Simulation summary

1. supported cluster of 4 rhodium atoms on bare β-Si₃N₄(0001), lowest-energy geometry found, no chemical reaction with the support: r²SCAN+rVV10 (remark: this method missed its lab check; an atom lies within the surface; the surface is metastable, as it has a lower form) dissociation energy for loss of one atom as an isolated adatom -0.38 eV
2. Sb_4 on Si(111):CH₃, one CH₃ per outermost Si atom, lowest-energy geometry found, no chemical reaction with the support: GGA-PBEsol (remark: the same calculation in r2SCAN+rVV10 missed its lab check; may include a change of the surface itself) dissociation energy for loss of one atom as an isolated adatom 4.30 eV
3. a 6-atom Ag cluster on monolayer WSe2, lowest form found, unreacted with the surface: r²SCAN+rVV10 (remark: this method missed its lab check; the program warned about an electronic state) dissociation energy for loss of one atom as an isolated adatom 2.10 eV
4. Mo_6 on TiN(111) with the next N plane completely substituted by O, lowest-energy geometry found, no chemical reaction with the support: r²SCAN+rVV10 (remark: this method missed its lab check; the program warned about an electronic state; an idealized termination) dissociation energy for loss of one atom as an isolated adatom 1.41 eV